DFT results

compound; case; method; remark; quadrupole coupling C_Q of ⁷¹Ga [MHz]; field-gradient asymmetry η
a-InGaZnO4 at a low density of 4.75 g/cm³; Ga atom (bonded to 4 O at 1.81 to 1.93 Å), defect-free, quenched sample 4; r²SCAN; "such values missed their lab check; a learned potential made the glass"; 26.8; 0.30